Simulation summary

DFT (PBEsol) run on ordered Ga0.75Al0.25Sb (Amm2, No. 38), Sn_Sb (next to 4 Ga), 1 in 16 finished: ΔE_sub = 0.56 eV
DFT (r2SCAN) run on Zr3Si3N8 (R3, No. 146), Ge_N (next to 3 Zr), 1 in 16 finished: ΔE_sub = 7.01 eV
hybrid DFT (HSE06) run on Cs2Hg3Sn2S8 (P-1, No. 2), Bi_Hg (3-fold site), 1 in 6 (remark: doubtful: it includes the strain energy of another functional's geometry) finished: ΔE_sub = 1.64 eV
DFT (r2SCAN) run on rock-salt lead selenide (Fm-3m, No. 225), Ca_Pb, 1 in 16 finished: ΔE_sub = -3.16 eV
PET-OMat-S (machine-learned potential) run on NaAg2BiBr6 (R3, No. 146), Pt_Na, 1 in 4 finished: ΔE_sub = 4.73 eV
DFT (r2SCAN) run on WAl12 (Im-3, No. 204), Ge_W, 1 in 4 finished: ΔE_sub = 2.65 eV
DFT (r2SCAN) run on Fe2Pd5 (P-1, No. 2), Al_Fe, 1 in 8 finished: ΔE_sub = -1.79 eV
DFT (r2SCAN) run on Ti2Rh (I4/mmm), Zn substituting for Rh, 1 in 9 finished: ΔE_sub = 1.72 eV
WC run on ordered AlAs0.625Sb0.375 (P1, No. 1), Ge_Sb (site 3 of 3), 1 in 6 (remark: doubtful: it includes the strain energy of another functional's geometry) finished: ΔE_sub = 0.76 eV
r²SCAN+SOC run on ordered Cd0.625Hg0.375S0.5Se0.5 (R3m, No. 160), As_Se (site 2 of 4), 1 in 12 (remark: doubtful: it includes the strain energy of another functional's geometry) finished: ΔE_sub = 1.37 eV
r²SCAN+rVV10 run on wurtz-stannite Ag2CdSiS4, Zn_Cd, 1 in 4 finished: ΔE_sub = -0.20 eV
BEEF-vdW run on La4Te7 (Cmm2), Se substituting for Te (5-fold site), 1 in 21 (remark: doubtful: it includes the strain energy of another functional's geometry) finished: ΔE_sub = -0.54 eV
hybrid DFT (HSE06) run on K2ScBiTe4 (P2/m, No. 10), Se_Te (next to 2 Bi, 3 K and 1 Sc), 1 in 16 (remark: doubtful: it includes the strain energy of another functional's geometry) finished: ΔE_sub = -0.41 eV
PET-OMAD-S (machine-learned potential) run on Ti2Te3 (R-3), As substituting for Te, 1 in 18 finished: ΔE_sub = 0.21 eV
r²SCAN+SOC run on SrZrCu10 (Pmmm, No. 47), Pd_Cu (site 2 of 5), 1 in 20 finished: ΔE_sub = -0.96 eV
hybrid DFT (HSE06) run on Y2Rh3PdGa4 (C222, No. 21), La_Y, 1 in 6 (remark: doubtful: it includes the strain energy of another functional's geometry) finished: ΔE_sub = -0.04 eV